[r2SCAN+rVV10] Ba6N3ClF2 [P-3m1, No. 164]: theoretical density = 5.41 g/cm3, E_compound − E_competing phases = 2 meV/atom, cohesive energy (E_coh) = 4.47 eV atom⁻¹